According to r2SCAN, TaGe2 [P6222] has a density ρ of 11.26 g/cm³, an energy above the convex hull of competing phases of 26 meV per atom, a cohesive energy of 5.44 eV atom⁻¹ and a density of states at the Fermi energy of 0.39 per eV per atom. Experimentally, TaGe2 (P6222) has a density of 11.28 g/cm³ (CrSi2 type, pycnometric).

According to r2SCAN+rVV10 with HSE06 band edges, hexagonal MoTe2 (0001) covered by MgO2H2 (0001) has a VBO (MgO2H2 − MoTe2) of -0.538 eV and a CBO (MgO2H2 − MoTe2) of 4.80 eV.

At the r2SCAN+rVV10 level, PbFI on PtSe2 shows an adhesion energy of 11.5 meV/Å^2, an interface spacing of 3.64 Å and an interfacial dipole shift of -0.176 eV.

At the r2SCAN+rVV10 level, Ba2SnO4 (001)/ZrSiO4 (110) shows a work of interfacial separation of 0.668 J/m^2, a closest atomic contact across the interface of 1.87 Å and an interface dipole (ID) of -3.00 eV.

According to HSE06 + SOC, the AlxGa1−xN (x = 0.1875)–AlxGa1−xN (x = 0.3125) heterointerface, (10−10) orientation, at the in-plane lattice constant of Al0.1875Ga0.8125N (remark: this method failed a lab check: barrier for holes) has a VBO (Al0.1875Ga0.8125N − Al0.3125Ga0.6875N) of 0.0783 eV.

According to r2SCAN+rVV10, ε-GaSe (0001)/FeSi (100) has a work of interfacial separation of 0.743 J/m^2, a closest atomic contact across the interface of 2.33 Å and an interface dipole (ID) of -0.320 eV.

According to r2SCAN+rVV10 with HSE06 band edges, F-43m BeTe(110) on Pnma Sb2Se3(100) has a VBO (BeTe − Sb2Se3) of 0.757 eV and a CBO (BeTe − Sb2Se3) of 1.80 eV.

According to r2SCAN+rVV10 with HSE06 band edges, a Ni3Se2 (10-11)/AgLaOS (102) Schottky contact (remark: this method failed a lab check: a barrier's change between two metals on one substrate) has an electron barrier height of 1.16 eV and a hole barrier height of 1.24 eV.

At the r2SCAN+rVV10 with HSE06 band edges level, 1L GaSe/ZrC (100) (remark: this method failed a lab check: a barrier's change between two contacts, against spectra) shows an electron barrier height of 0.490 eV and a hole barrier height of 2.50 eV.

At the r2SCAN+rVV10 level, Ag (110)/Sr2NI (10-14) shows a closest atomic contact across the interface of 2.33 Å and an interface dipole (ID) of 1.61 eV.

At the r2SCAN+rVV10 level, CuAl (10-1)/Pm (0001) shows a work of interfacial separation of 2.72 J/m^2, a closest atomic contact across the interface of 2.81 Å and a work function of CuAl minus that of Pm of 1.21 eV.

According to r2SCAN+rVV10, P-3m1 La2O2Se(01-11) on I4/mmm Sr2TiO4(001) has a work of interfacial separation of 0.975 J/m^2, a closest atomic contact across the interface of 2.44 Å and an interface dipole (ID) of 1.43 eV.

At the r2SCAN+rVV10 level, In (101)/Be (0001) shows a work of interfacial separation of 1.44 J/m^2, a closest atomic contact across the interface of 2.57 Å and a work function of In minus that of Be of -1.40 eV.

According to r2SCAN+rVV10, BaZnO2 (01-12)/AlGaAs2 (100) [zincblende (110)] has a work of interfacial separation of 2.03 J/m^2, a closest atomic contact across the interface of 1.77 Å and an interface dipole (ID) of -1.05 eV.

At the r2SCAN+rVV10 with HSE06 band edges level, Rh(001) on CaMoO4(001) (scheelite structure) shows an electron barrier height of 1.03 eV.

At the r2SCAN+rVV10 level, Na (110)/InP (110) shows a closest atomic contact across the interface of 2.83 Å and an interface dipole (ID) of -2.00 eV.